Formula, System, Theory, Remark, Result
tetragonal P42/nmc phase of ZrO2 with Ge on 6.25% of the cation sublattice and charge-uncompensated vacancies on 1.56% of the O sublattice, "stress-free, one quasi-random Zr30Ge2O63 cell", r2SCAN+rVV10, -, mean Born effective charge of Ge 3.41 e; mean Born effective charge of Zr 5.43 e; mean Born effective charge of O -2.70 e
"Ge-substituted Hf0.5Zr0.5O2 (monoclinic, P21/c) with a Ge cation fraction of 6.25%", "clamped to the polar phase's (111) plane at -1% biaxial strain, in its own lowest orientation, one quasi-random Hf15Zr15Ge2O64 cell", r2SCAN+rVV10, the monoclinic phase is strongly distorted, mean Born effective charge of Ge 4.41 e; mean Born effective charge of Hf 5.19 e; mean Born effective charge of Zr 5.29 e; mean Born effective charge of O -2.60 e
monoclinic (P21/c) ZrO2 with Ge on 6.25% of the cation sites, "clamped to the polar phase's (001) plane at +1% biaxial strain, in its own lowest orientation, one quasi-random Zr30Ge2O64 cell", r2SCAN+rVV10, -, mean Born effective charge of Ge 4.47 e; mean Born effective charge of Zr 5.29 e; mean Born effective charge of O -2.62 e